Formula, System, Functional, Remark, Result
amorphous-phase Ga2O3, "Ga atom (bonded to 5 O at 1.86 to 2.08 Å), defect-free, quenched sample 7", LAK on r2SCAN geometries, such values missed their lab check; a learned potential made the glass, ⁷¹Ga NMR quadrupolar coupling parameter C_Q -20.3 MHz
amorphous gallium-zinc oxide (5:1 Ga:Zn), "Ga atom (with a share of the trapped electrons; neighbours O at 1.87, 1.90 and 1.91 Å; nearest metal Ga at 2.65 Å; 1.56 Å from the defect) at an O vacancy (charge 0; the missing O was bonded to 3 Ga; nearest metals Ga at 1.5 Å, Ga at 1.6 Å, Ga at 2.2 Å, Ga at 3.1 Å and Zn at 3.5 Å)", r²SCAN, such values missed their lab check; a learned potential made the glass, ⁷¹Ga NMR quadrupolar coupling parameter C_Q -16.3 MHz; η_Q 0.68